When an unsupported 6-cation-layer (111) slab cleaved from ferroelectric o-ZrO2 (Pca21) (polar axis c, 1 OH⁻ on the positive face and 1 H⁺ on the negative face, with 2 La for Zr and 1 O vacancy per 46 Å² cell, dopants in the middle layers) is calculated with one-shot HSE06 on r²SCAN+rVV10 orbitals and geometries (remark: not checked against measurements; the doped film is only metastable), the energy of solution of lanthanum from hexagonal La2O3, forming monoclinic ZrO2 is 0.284 eV per La.